DFT results

According to transition-state theory on optB88-vdW//r²SCAN+rVV10, the reaction Ru(tmm)(CO)3 → C7H5O3Ru* + H* (by C-H scission; Ru(tmm)(CO)3 = tricarbonyl(trimethylenemethane)ruthenium) at a full inhibitor layer of 1,3-dimethylimidazol-2-ylidene (bound by IMe → C5H7N2* + ½ H2; 3.8 per nm²) on bare Ru(0001) (1.57 nm² cell, gas at 10 Pa) (remark: not checked against measurements; from a constrained structure, not a true saddle; the final products' energy is unknown; with estimated vibrations) has a log10 of the net rate per site in s⁻¹, ignoring competing reactions (150 °C) of -45.2, a log10 of the net rate per site in s⁻¹, ignoring competing reactions (250 °C) of -36.8 and a log10 of the net rate per site in s⁻¹, ignoring competing reactions (350 °C) of -31.1.